Calculations on gaseous Co(SiCl3)(CO)3 (name: tricarbonyl(trichlorosilyl)cobalt) with ωB97X-D3(BJ) yield a maximum C-Co-Si angle of 161 deg.